Simulation summary

At the r2SCAN molecular dynamics level, the recoil ejection of Zn from the surface of reconstructed amorphous InGaZnO$_4$ with OH, then OH replaced by Br at 3.4 per nm² (Zn kicked along the outward surface normal with 13.34 eV, bonded by 3 Zn-O and 1 Zn-Br bonds, 1.80 Å beneath the topmost atom, 1.16 nm² supercell, T = 0 K, single trajectory) (remark: a learned potential made the glass) shows a peak retarding force on the recoiling zinc atom of 4.14 eV/Å, a Zn rise at F$_{max}$ of 1.14 Å, a zenith angle of the direction of travel as the ejected Zn clears the surface of 70 °, a kinetic energy of Zn parallel to the surface at the moment of escape of 0.99 eV, an instantaneous kinetic energy of the substrate atoms as the Zn breaks clear of 1.66 eV and a maximum slab-atom displacement d$_{max}$ as the Zn clears the surface of 2.31 Å.